Simulation summary

Within r²SCAN with HSE06 band edges, Nb2MoO8 (space group P1) is found to have an n-type doping limit below the CBM of 0.59 eV.